compound	case	method	remark	result
bare Pt(111) surface	ordered monolayer of the carboxylic acid C12H22O2 (R-COOH → RCOO* + ½ H2, R = undec-10-enyl), grafting density 4.28 molecules/nm², 2 per simulation cell	BEEF-vdW on rev-vdW-DF2 geometries	this kind of calculation missed its lab check; such changes were mostly too negative	change in work function on coating -1.52 eV
clean rutile TiO2(110) slab	ordered monolayer of the alcohol C18H38O (R-OH → RO* + H*, R = octadecyl, H* on a surface anion), grafting density 2.61 molecules/nm², 1 per simulation cell	optB88-vdW on rev-vdW-DF2 geometries	this kind of calculation missed its lab check; sensitive to the slab's thickness; such changes were mostly too negative	change in work function on coating (the step in the vacuum level, with no band bending) -1.30 eV